monoclinic ordered MgIn0.5Al1.5O4 [C2/m, #12], Co_Al (4-fold site), 1/6 substitution
functional: MS0
net spin moment of the cell: 4 μB
largest spin moment on one atom: 2.976 μB

SrSnO3 [Imma], W substituting for Sn, 1 in 6
functional: DFT (r2SCAN)
net spin moment of the cell: 1.969 μB

orthorhombic SrY2O4 [Cmcm, #63], Na_Sr, with 10% sodium
functional: DFT (r2SCAN)
net spin moment of the cell: 1 μB
largest spin moment on one atom: 0.055 μB

tetragonal ordered Cd0.5Zn0.5I2 [P-4m2, #115], Te_I (next to 2 Cd), 1/16 substitution
functional: r2SCAN+rVV10
net spin moment of the cell: 1 μB
largest spin moment on one atom: 0.523 μB

hcp Co [P63/mmc], Ge substituting for Co, 1 in 36
functional: DFT (r2SCAN)
remark: doubtful
net spin moment of the cell: 60.28 μB

spinel GeCu2O4 [I41/amd, #141], In_Cu, 1/8 substitution
functional: DFT (PBEsol)
remark: doubtful: it relaxed to a cell whose proportions differ from the given one's by over 8%
net spin moment of the cell: 0.664 μB
largest spin moment on one atom: 0.573 μB

rhombohedral Sr2TeBr2 [R-3m, #166], neutral H_i, 35-atom supercell
functional: BLYP+D3
net spin moment of the cell: 1 μB
largest spin moment on one atom: 0.394 μB

monoclinic Ac2MnNiO6 [C2/m, #12], Pb_Mn, 1/4 substitution
functional: DFT (r2SCAN)
net spin moment of the cell: 17 μB
largest spin moment on one atom: 2.828 μB

tetragonal NpSi3 [P4/mmm, #123], neutral V_Si (site 2 of 2), 32-atom supercell
functional: hybrid DFT (HSE06)
remark: doubtful
net spin moment of the cell: 0.707 μB

CsIO3 [R3m], Si substituting for I, under -1.6% of biaxial strain in the (0001) plane, 25% Si
functional: PBEsol+D3
net spin moment of the cell: 1 μB
largest spin moment on one atom: 0.095 μB

TlCuHfSe3 [Cmcm], Cd substituting for Tl, 25% Cd
functional: B3LYP
remark: doubtful
net spin moment of the cell: 0.500 μB
largest spin moment on one atom: 0.135 μB

2H-WS2, Si_S, 1/16 substitution
functional: r2SCAN+rVV10
remark: doubtful: the moment doesn't fit the electron count, so bands are partly filled on this k-mesh
net spin moment of the cell: 0.815 μB
largest spin moment on one atom: 0.276 μB